AgZnAl (space group No. 156); r²SCAN; avg. Bader charge (Ag): -0.44 e; avg. Bader charge (Zn): 0.09 e; avg. Bader charge (Al): 0.35 e